Computed values

## cubic perovskite lanthanum cobaltite
PBEsol results
density of states within about 0.2 eV of the Fermi level: 0.847 states/eV per atom
spin polarisation near the Fermi level: -80.56 %